DFT results

Task: estimate the PBEsol result for ordered Sn$_{0.2}$Si$_{0.8}$C (Cm).
Answer: electron effective mass 0.29 m₀

Q: What does HSE06 give for NaFeAlH6 (P312) (+0.75% biaxial strain in the (0001) plane)?
A: The electron effective mass is 1.09 m₀.